First-principles data

We ran r²SCAN on cubic Mn<sub>2</sub>TiGe in Fm-3m and found that its bulk elastic modulus is 95 GPa.
When rhombohedral Na<sub>3</sub>Dy<sub>3</sub>PaS<sub>8</sub> in R-3m is calculated with r²SCAN, the shortest Pa–S distance is 2.73 Å, the shortest Dy–S distance is 2.75 Å and the shortest Na–S distance is 2.93 Å.
When monoclinic AgPdP<sub>2</sub>O<sub>7</sub> in C2 is calculated with r2SCAN shifted to the HSE06 gap, the computed absorption edge offset above E<sub>g</sub> is 0.04 eV, the direct absorption edge (α = 10 μm⁻¹) is 0.91 eV, the optical absorption coefficient for vertical transitions at a wavelength of 589 nm is 19 per μm and the theoretical maximum power conversion efficiency of a 0.5 μm thick solar cell from direct absorption is 27.6 %.
When orthorhombic Y<sub>2</sub>MoTe<sub>3</sub>O<sub>12</sub> in Pnma is calculated with r2SCAN+rVV10, the ΔE<sub>f</sub> is -2.25 eV/atom.
When hexagonal LaAgSi in P6<sub>3</sub>mc is calculated with r²SCAN, the Si 3p PDOS per atom integrated over occupied states is 3.3 and the DOS-weighted average of E − E<sub>F</sub> over occupied Si 3p states is -2.07 eV.
We ran r2SCAN+rVV10 on orthorhombic PtPS in Pbcn and found that its electron effective mass m* (in-plane) is 0.83 m₀, its conduction-band density-of-states effective mass is 4.9 m₀, its conduction band effective density of states N<sub>c</sub> at 300 K is 2.7e+20 cm⁻³, its energy distance from the lowest conduction band to the next is 0.00 eV, its m<sub>h</sub> is 1.5 m₀ and its effective hole mass in the layer plane is 1.9 m₀.
We ran HSE06 on trigonal RhRu<sub>2</sub>O<sub>6</sub> in P321 and found that its computed band gap is 0.68 eV.
When tetragonal Ba<sub>2</sub>Pt<sub>4</sub>ZnGa<sub>3</sub> in P-4m2 is calculated with r²SCAN, the optical absorption per unit volume of a small spherical particle in water between 400 and 700 nm is 25 μm²/μm³ and the optical absorption per unit volume of a small spherical particle in water between 700 and 1350 nm is 6.3 μm²/μm³.
When Li6Nd(BO3)3 in P21/c is calculated with r2SCAN shifted to the HSE06 gap (remark: 4f levels left out), the direct absorption edge (α = 1 μm⁻¹) is 7.01 eV, the computed absorption edge offset above E<sub>g</sub> is 0.67 eV, the direct absorption edge (α = 10 μm⁻¹) is 7.73 eV, the optical absorption coefficient for vertical transitions at a wavelength of 589 nm is 0.00 per μm and the theoretical maximum power conversion efficiency of a 0.5 μm thick solar cell from direct absorption is 0.0 %.
When Ca2RhCu2 in Immm is calculated with r²SCAN (remark: metallic, and in good metals electrons carry most of the heat), the Pugh's ratio B/G is 2.52, the speed of sound (longitudinal) is 4.50 km/s, the speed of sound (transverse waves) is 2.29 km/s, the mean sound velocity v<sub>m</sub> is 2.57 km/s, the characteristic Debye temperature Θ is 284 K and the minimum lattice thermal conductivity κ<sub>min</sub> is 0.70 W/m·K.
When monoclinic Ba<sub>2</sub>GeTe<sub>5</sub> in Cm is calculated with r2SCAN+rVV10 shifted to the HSE06 gap, the 589 nm refractive index along an indicatrix axis inclined at 3° to a is 2.82, the refractive index at 589 nm for light polarized along b is 3.10 and the refractive index approximately perpendicular to (001) at a wavelength of 589 nm is 3.73.
We ran r²SCAN on monoclinic KNaCaMg<sub>5</sub>Si<sub>8</sub>O<sub>22</sub>F<sub>2</sub> in C2 and found that its F 2p PDOS per atom integrated over occupied states is 5.8 and its DOS-weighted average of E − E<sub>VBM</sub> over occupied F 2p states is -3.58 eV.
We ran r2SCAN+rVV10 on monoclinic Na<sub>2</sub>CeYTe<sub>4</sub> in P2/m and found that its Ce 5d PDOS per atom integrated over occupied states is 1.8, its Ce 4f PDOS per atom integrated over occupied states is 1.2, its DOS-weighted average of E − E<sub>VBM</sub> over occupied Ce 4f states is -0.14 eV, its Y 4d PDOS per atom integrated over occupied states is 1.8, its Te 5s PDOS per atom integrated over occupied states is 1.7 and its DOS-weighted average of E − E<sub>VBM</sub> over occupied Te 5s states is -10.72 eV.
We ran r2SCAN+rVV10 on orthorhombic Ga<sub>4</sub>SnTe<sub>7</sub> in Pmn2<sub>1</sub> and found that its average volume per atom is 33.2 Å3/atom.
When RbTlPtF6 in P312 is calculated with r²SCAN, the Pt 5d PDOS per atom integrated over occupied states is 7.4, the DOS-weighted average of E − E<sub>VBM</sub> over occupied Pt 5d states is -3.43 eV, the F 2p PDOS per atom integrated over occupied states is 5.6 and the DOS-weighted average of E − E<sub>VBM</sub> over occupied F 2p states is -3.65 eV.
When tetragonal NbCo<sub>2</sub>Pd in P4/mmm is calculated with r²SCAN, the CIELAB lightness L* is 86, the a* is 0.00, the b* value is -2 and the colour coordinate C* (CIELAB) is 2.
When monoclinic Rb<sub>2</sub>SrPuO<sub>4</sub> in P2/m is calculated with r2SCAN+U, the computed band gap is 2.04 eV.
When orthorhombic Bi<sub>3</sub>GaS<sub>6</sub> in Cmc2<sub>1</sub> is calculated with r2SCAN+rVV10, the Bi 6s PDOS per atom integrated over occupied states is 2.0, the DOS-weighted average of E − E<sub>VBM</sub> over occupied Bi 6s states is -9.69 eV, the Bi 6p PDOS per atom integrated over occupied states is 2.1, the Ga 4s PDOS per atom integrated over occupied states is 1.0, the DOS-weighted average of E − E<sub>VBM</sub> over occupied Ga 4s states is -7.71 eV and the Ga 4p PDOS per atom integrated over occupied states is 1.7.
When tetragonal YMgRh<sub>2</sub> in P4/mmm is calculated with r²SCAN, the CIELAB lightness L* is 79, the a* is 0.00, the b* value is 13 and the colour coordinate C* (CIELAB) is 13.
We ran r2SCAN+rVV10 on monoclinic Sr<sub>2</sub>ZnBiSb in P2<sub>1</sub>/m and found that its mean atoms-in-molecules (AIM) basin volume for Sr is 21.5 Å^3, its mean atoms-in-molecules (AIM) basin volume for Zn is 18.6 Å^3, its mean atoms-in-molecules (AIM) basin volume for Bi is 47.9 Å^3 and its mean atoms-in-molecules (AIM) basin volume for Sb is 53.1 Å^3.
We ran r²SCAN on tetragonal Ba<sub>2</sub>SrPd<sub>4</sub>Sn<sub>3</sub> in P-4m2 and found that its CIELAB lightness L* is 71, its a* is 13, its b* value is 3 and its colour coordinate C* (CIELAB) is 13.
When In2Ga7 in P-31m is calculated with r²SCAN, the electric field gradient V<sub>zz</sub> at In is -10.5 ×10²¹ V/m², the η<sub>Q</sub>(In) is 0.00, the modulus of the indium nuclear quadrupole coupling e²Qq/h is 196 MHz and the highest NQR transition frequency for In is 32.7 MHz.
We ran r²SCAN on tetragonal AgBi<sub>2</sub>CuO<sub>2</sub>Se<sub>2</sub> in P-4m2 and found that its conduction-band density-of-states effective mass is 0.24 m₀, its conduction band effective density of states N<sub>c</sub> at 300 K is 2.9e+18 cm⁻³, its energy distance from the lowest conduction band to the next is 0.23 eV, its m<sub>h</sub> is 0.72 m₀, its m<sub>h</sub>* (DOS) is 2.5 m₀ and its effective density of states at the valence band edge at 300 K is 1e+20 cm⁻³.
We ran r²SCAN on Hf2NiCu3Ga2 in P3m1 (remark: metallic, and in good metals electrons carry most of the heat) and found that its Pugh's ratio B/G is 2.09, its speed of sound (longitudinal) is 4.89 km/s, its speed of sound (transverse waves) is 2.64 km/s, its mean sound velocity v<sub>m</sub> is 2.95 km/s, its characteristic Debye temperature Θ is 359 K and its minimum lattice thermal conductivity κ<sub>min</sub> is 0.94 W/m·K.
We ran r²SCAN on LaIrGeSi in Cmcm and found that its DOS at the Fermi level is 0.45 per eV per atom.
We ran r²SCAN on triclinic InSn<sub>5</sub> in P-1 and found that its In 5s PDOS per atom integrated over occupied states is 1.3, its DOS-weighted average of E − E<sub>F</sub> over occupied In 5s states is -4.99 eV, its In 5p PDOS per atom integrated over occupied states is 1.8, its DOS-weighted average of E − E<sub>F</sub> over occupied In 5p states is -3.72 eV, its Sn 5s PDOS per atom integrated over occupied states is 1.5 and its DOS-weighted average of E − E<sub>F</sub> over occupied Sn 5s states is -6.84 eV.
We ran r²SCAN on rhombohedral HfTaC<sub>2</sub> in R-3m and found that its PDOS(E<sub>F</sub>) of hafnium 5d orbitals per eV per atom of Hf is 0.25, its PDOS(E<sub>F</sub>) of tantalum 5d orbitals per eV per atom of Ta is 0.48 and its PDOS(E<sub>F</sub>) of carbon 2p orbitals per eV per atom of C is 0.15.
When monoclinic K<sub>2</sub>Sc(CO<sub>3</sub>)(PO<sub>4</sub>) in P2<sub>1</sub>/m is calculated with r²SCAN, the E<sub>g</sub> (r2SCAN, no SOC) is 5.03 eV.
When tetragonal Sr<sub>2</sub>MgAu<sub>4</sub>Ge<sub>3</sub> in P-4m2 is calculated with r²SCAN, the shortest Au–Ge distance is 2.55 Å, the shortest Mg–Au distance is 2.68 Å and the shortest Sr–Ge distance is 3.36 Å.
When HfMnP in Pnma is calculated with r²SCAN, the mean atoms-in-molecules (AIM) basin volume for Hf is 13.2 Å^3, the mean atoms-in-molecules (AIM) basin volume for Mn is 11.9 Å^3 and the mean atoms-in-molecules (AIM) basin volume for P is 17.9 Å^3.
When cubic Sc<sub>7</sub>Sb in Fm-3m is calculated with r²SCAN, the elastic stiffness C11 is 80.5 GPa, the elastic stiffness C12 is 50.7 GPa and the elastic stiffness C44 is 48.8 GPa.
When Ti4Ni3Zn2 in C2/m is calculated with r²SCAN, the Ti 3d PDOS per atom integrated over occupied states is 3.1, the DOS-weighted average of E − E<sub>F</sub> over occupied Ti 3d states is -1.72 eV, the Ni 3d PDOS per atom integrated over occupied states is 8.8, the DOS-weighted average of E − E<sub>F</sub> over occupied Ni 3d states is -2.25 eV, the Zn 3d PDOS per atom integrated over occupied states is 9.9 and the DOS-weighted average of E − E<sub>F</sub> over occupied Zn 3d states is -7.27 eV.